DFT results

Formula & Case & Method & Remark & Result \\
\hline
bare Ru(0001) slab & bis(ethylcyclopentadienyl)ruthenium adsorbed on a full inhibitor layer of pinacolborane (bound by HBpin → BC6H12O2* + ½ H2; 2.5 per nm²), simulation cell cross-section 1.57 nm² & rev-vdW-DF2//r²SCAN+rVV10 & not checked against measurements & molecular ΔE$_{ads}$ (negative for binding) -0.55 eV \\
bare Co(0001) & reaction Ru(acac)3 → Ru(acac)2* + acac* (Ru(acac)3 = tris(acetylacetonato)ruthenium), 1.47 nm² cell & RPBE//r²SCAN+rVV10 & r2SCAN+rVV10 missed its lab check on barriers; from a constrained structure, not a true saddle & TS energy relative to separated reactants 2.46 eV \\
TiN(111) with the next layer's N sites all occupied by O, H on one in three O, and the product of MoOCl$_4$ reacting at O-H* to give O-MoOCl$_3$* and HCl & reaction MoOCl3* + H2 → MoHCl3(OH)*, cell footprint 0.93 nm², gas pressure set to 10 Pa & transition-state theory on r²SCAN+rVV10 & not checked against measurements; other bonds change too; the precursor's own reaction is doubtful; with estimated vibrations & log₁₀ of the Arrhenius prefactor for the surface reaction starting from the adsorbed state, in s⁻¹, at 250 °C 10.4; decadic logarithm of the rate coefficient in s⁻¹ for reaction out of the adsorbed state at 250 °C -1.2 \\
bare W(110) slab & reaction SiH3(NSi2H6) → SiH3(NSi2H6)* (between the inhibitors) at a full inhibitor layer of aniline (bound by aniline → C6H6N* + ½ H2; 2.7 per nm²), simulation cell cross-section 1.48 nm² & r²SCAN+rVV10 & not checked against measurements; the inhibitors move aside, over an unknown barrier & reaction energy from the separated reactants to the adsorbed products -2.38 eV \\